HSE06 gives Cs2NiBrCl5 (I4mm) (-1.2% biaxial strain in the (001) plane) a unit cell dimension a of 7.376 Å, a lattice constant c of 10.39 Å, a calculated density of 3.418 g/cc, an average nearest-neighbor distance of 2.566 Å, a minimum distance from Br to its nearest neighbors of 2.376 Å and a longest Br–X distance (X = first-shell neighbor) of 2.376 Å.

HSE06 predicts that chalcopyrite GeMgP2 has a unit cell dimension a of 5.754 Å, a lattice constant c of 10.61 Å, a calculated density of 3.005 g/cc, an average nearest-neighbor distance of 2.380 Å, a minimum distance from Ge to its nearest neighbors of 2.328 Å and a longest Ge–X distance (X = first-shell neighbor) of 2.328 Å. When GeMgP2 (sphalerite, F-43m) is measured, the density is 2.92 g/cm³ (298 K, X-ray).

HSE06 predicts that Be2Cd3Se4Te (R3m, no. 160) (+1% uniaxial strain along [0001]) has a unit cell dimension a of 4.085 Å, a lattice constant c of 52.43 Å, a calculated density of 5.250 g/cc, an average nearest-neighbor distance of 2.478 Å, a minimum distance from Be to its nearest neighbors of 2.215 Å and a longest Be–X distance (X = first-shell neighbor) of 2.447 Å.

PBEsol gives Fe4PtAl2 (R-3m) (at 2 GPa) a unit cell dimension a of 4.033 Å, a lattice constant c of 18.01 Å, a calculated density of 9.278 g/cc, an average nearest-neighbor distance of 2.428 Å and a Pt-site bond length averaged over the 8 nearest neighbours of 2.538 Å.

r2SCAN predicts that Co6PtRh (P-6m2, no. 187) has a unit cell dimension a of 5.169 Å, a lattice constant c of 4.088 Å, a calculated density of 11.44 g/cc and an average nearest-neighbor distance of 2.488 Å.

r2SCAN predicts that Cd3Nb (Pm-3m, no. 221) has a unit cell dimension a of 4.278 Å, a calculated density of 9.121 g/cc and an average nearest-neighbor distance of 3.025 Å. Measurements on Cd3Nb (Pm-3m) find a = 4.215 Å (ordered Cu3Au type).

HSE06 gives CaMgZn2Se4 (Amm2) a unit cell dimension a of 4.214 Å, a unit cell dimension b of 10.01 Å, a lattice constant c of 10.66 Å, a calculated density of 3.773 g/cc and an average nearest-neighbor distance of 2.525 Å.

HSE06 gives Ba2MnO3 (P-3m1) (at 8 GPa) (remark: doubtful: two programs disagree under PBEsol) a unit cell dimension a of 3.547 Å.

r2SCAN+rVV10 gives F2FeS6 (P-1, no. 2) (no spin) a unit cell dimension a of 3.422 Å, a unit cell dimension b of 6.825 Å, a lattice constant c of 6.819 Å, a calculated density of 3.145 g/cc and an average nearest-neighbor distance of 2.058 Å.

r2SCAN gives Mo5Ru3Ni2 (Cm) (at 10 GPa) a unit cell dimension a of 9.890 Å, a unit cell dimension b of 2.673 Å, a lattice constant c of 10.25 Å, a calculated density of 11.05 g/cc and an average nearest-neighbor distance of 2.560 Å.

r2SCAN gives FePt2Ti (I4/mmm, no. 139) a unit cell dimension a of 3.888 Å, a lattice constant c of 7.645 Å, a calculated density of 14.19 g/cc and an average nearest-neighbor distance of 2.726 Å.

r2SCAN gives Ga3HfZn3 (R-3m, no. 166) (-1.5% biaxial strain in the (0001) plane) a unit cell dimension a of 5.420 Å, a lattice constant c of 14.28 Å, a calculated density of 8.006 g/cc, an average nearest-neighbor distance of 2.710 Å, a minimum distance from Hf to its nearest neighbors of 2.710 Å and a longest Hf–X distance (X = first-shell neighbor) of 2.848 Å.